Simulation summary

OsAl (#221) by PBEsol on rescaled r2SCAN geometries (remark: not checked against measurements) → bulk ballistic G/A along [100] (T = 300 K) 1.27 ×10¹⁵ S/m²
Ni (#225) by r2SCAN on rescaled PBEsol geometries (remark: not checked against measurements) → bulk ballistic G/A along [10-1] (T = 300 K) 1.70 ×10¹⁵ S/m²
HfN (#225) by RPBE on rescaled r2SCAN geometries (remark: not checked against measurements) → bulk ballistic G/A along [100] (T = 300 K) 1.04 ×10¹⁵ S/m²